DFT results

| Compound | Case | Method | Remark | Result |
|---|---|---|---|---|
| AbC BcA-stacked parallel bilayer of CdI2-structured ZnBr2 on SnS2 | bottom-up stacking notation, uppercase anions, strained into a commensurate 1×1 cell | optB86b-vdW | not checked against measurements; sensitive to the choice of valence shells | E − E(AbC AbC) 6.28 meV per unit cell; interlayer distance between facing atomic planes 3.168 Å |
| AbC BcA-stacked PtSSe/PtSe2 heterobilayer with PtSSe on top, ordered S-Pt-Se from the bottom | bottom-up stacking notation, uppercase anions, strained into a commensurate 1×1 cell | rev-vdW-DF2 | not checked against measurements; sensitive to the choice of valence shells | E − E(AbC AbC) 71.63 meV per unit cell; interlayer distance between facing atomic planes 2.985 Å |
| AbC BcA-stacked ZrSSe/SnS2 heterobilayer with ZrSSe on top, ordered Se-Zr-S from the bottom | bottom-up stacking notation, uppercase anions, strained into a commensurate 1×1 cell | DFT (LDA) | not checked against measurements | E − E(AbC AbC) 29.33 meV per unit cell; interlayer distance between facing atomic planes 2.908 Å; Δφ (electrostatic potential in vacuum, above minus below) 161.0 mV; rigid-layer shear mode frequency 15.6 cm-1; rigid-layer breathing mode frequency 36.4 cm-1 |